Computed values

Crystal & System & Method & Remark & Result \\
\hline
hydroxylated α-cristobalite SiO$_{2}$(101) (single silanols, 4.9 OH/nm²) & band of the O-H stretch of weakly hydrogen-bonded OH bonded to Hf and Si (one mode per cell) at the reacting site after the step O-HfI3* + NH3 → O-HfI2(NH2)* + HI (earlier: HfI4 binds at O-H and loses I as HI), 1.6 nm² supercell & r²SCAN+rVV10 & the product may have lower forms & bond length averaged over the stretching bonds 0.971 Å; Cartesian interatomic force constant along the bond 45.3 eV/Å²; H-bond contact distance between H and I 2.88 Å \\
amorphous InGaZnO$_{4}$ surface carrying 6.9 × 10¹⁴ OH/cm² & band of the O-H stretch of hydrogen-bonded OH bonded to Ga and In (the higher in wavenumber of 2 such; one mode per cell) at the reacting site after the step O-H* + O-WF5* → (O)2WF4* + HF (earlier: WF6 binds at O-H and loses F as HF), 1.2 nm² supercell & rev-vdW-DF2 & one small patch, and a learned potential made the glass; the product may have lower forms & bond length averaged over the stretching bonds 0.985 Å \\
Mo(110), with half a layer of O in threefold hollows (2×1) & band of the antisymmetric Mo-N stretch of NH2 bonded to two Mo (one mode per cell) at the reacting site after the step NH3 → NH2* + H* (NH3 dissociates at a bond to H), 1.1 nm² cell & r²SCAN+rVV10 & the product may have lower forms & bond length averaged over the stretching bonds 2.170 Å; Cartesian interatomic force constant along the bond 7.3 eV/Å² \\
(0001) surface of β-Si$_{3}$N$_{4}$ bearing 6.0 NH$_{2}$ and 6.0 NH per square nanometer & band of the symmetric N-H stretch of weakly hydrogen-bonded NH2 bonded to Si (2 modes per cell) at the reacting site after the step N-H* + SiPh(OMe)3 → N-SiPh(OMe)2* + MeOH, 1.5 nm² supercell & GGA-PBEsol & the product may have lower forms & bond length averaged over the stretching bonds 1.025 Å \\
H-passivated Si(100)-2×1 surface made up of H–Si–Si–H dimers & band of the Si-H stretch of SiH bonded to three Si (the higher in wavenumber of 2 such; one mode per cell) at the reacting site after the step Si-H* + Hf(NEt2)4 → Si-Hf(NEt2)3* + HNEt2, 1.2 nm² supercell & GGA-PBEsol & the product may have lower forms & bond length averaged over the stretching bonds 1.507 Å \\
hydroxylated monoclinic HfO2(-111), with 2.3 terminal OH and 2.3 bridging OH per nm² & band of the Hf-F stretch of F bonded to Hf and W (mixed with the symmetric Hf-O stretch of OH bonded to two Hf; the higher in wavenumber of 2 such; 2 modes per cell) at the reacting site after the step O-H* + WF6 → O-WF5* + HF, 1.3 nm² cell & r²SCAN+rVV10 & other bonds also changed, which the equation doesn't show; the product may have lower forms & bond length averaged over the stretching bonds 2.095 Å; Cartesian interatomic force constant along the bond 7.3 eV/Å² \\
Ge(100)-(2×1) surface made up of H–Ge–Ge–SH dimers with all SH groups on one side of the row & band of the symmetric Si-C stretch of CH3 bonded to Si (one mode per cell) at the reacting site after the step S-H* + SiMe3(NMe2) → S-SiMe3* + HNMe2, 1.3 nm² supercell & r²SCAN+rVV10 & the product may have lower forms & bond length averaged over the stretching bonds 1.865 Å; Cartesian interatomic force constant along the bond 14.7 eV/Å² \\
Ir(111) (clean) & band of the Mo-Cl stretch of Cl bonded to Mo (one mode per cell) at the reacting site after the step MoO2Cl2 → MoOCl2* + O*, 1.0 nm² supercell & rev-vdW-DF2 & the product may have lower forms & bond length averaged over the stretching bonds 2.263 Å \\
Ru(0001) (clean) & band of the C-H stretch of CH3 bonded to two Ru (the higher in wavenumber of 2 such; one mode per cell) at the reacting site after the step AlMe3 → AlMe2* + Me*, 1.0 nm² supercell & rev-vdW-DF2 & the product may have lower forms & bond length averaged over the stretching bonds 1.106 Å \\